RPBE ΔSCF on r2SCAN+rVV10 geometries gives a surface Cu atom (bonded to 9 Cu, and to N of the adsorbate; 0.1 Å above the adsorbate-free surface's top heavy atom; one of 3 alike) beside reacted FNO (split into F (on Cu) and NO (on Cu)) on clean Cu(111) (at a coverage of 1.14/nm²) (remark: its lab check passed, but had no case like this; other products may be lower) a Cu 2p3/2 core-level binding energy relative to E_F (calibrated against one experimental peak) of 932.85 eV and a XPS chemical shift of Cu 2p3/2 from the substrate component of 0.04 eV.